Simulation summary

Compound  Symmetry  Case  Method  Remark  Result
tetragonal SrTiO3  I4/mcm  Os on Ti's site, charge +2, spin 1, about C1 symmetry, nucleus: Ti with 6 O at 1.88 to 2.01 Å, 3.94 Å from the atom with the most spin  r2SCAN on HSE06 geometries  hardly checked against measurements for such a metal; some of the distortion may be the host's own; in a test radical the isotropic part was over 25% off the all-electron value  isotropic part of the ⁴⁷Ti hyperfine tensor 0.81 MHz; dipolar hyperfine constant T for ⁴⁷Ti (A∥ = a_iso + 2T) -0.09 MHz
neutral aqueous hydrolysis of Ge(SiH₃)(OH)F–SiH₃ (a cluster mimicking SiGe) at the Ge–Si bond  -  extra explicit H2O: 3, medium: pure water, mechanism: associative  r2SCAN-D4/SMD//B3LYP-D4  this method missed its lab check; ωB97M-V's barriers for Ge and SiGe are far above those from measured etch rates  effective activation Gibbs energy at 25 °C (maximum rise above the lowest preceding minimum, reactants included) 148.2 kJ mol⁻¹; decadic logarithm of the Eyring–Polanyi rate per bond in s⁻¹ at 25 °C in neat water -13.2